Simulation summary

compound, space group, case, method, remark, isotropic hyperfine parameter a for ²⁷Al [MHz], ²⁷Al anisotropic hyperfine constant b (A∥ = a + 2b) [MHz]
2H-aluminum nitride, -, "As incorporated on the N sublattice, charge +3, spin 1/2, about C1 symmetry, nucleus: Al with 4 N at 1.86 to 1.91 Å, 4.97 Å from the atom with the most spin", hybrid DFT (HSE06), the isotropic part lacks core polarization, 9.21, 2.06
InGaZnO4, P2/m, "Al on Ga's site next to Zn on Ga's site, Ga and Zn ordered in rows, charge 0, spin 1/2, about Cs symmetry, nucleus: Al with 5 O at 1.81 to 1.93 Å, part of the defect, 1.84 Å from the atom with the most spin", DD-PBE0 on HSE06 geometries, the isotropic part lacks core polarization, -26.0, 1.01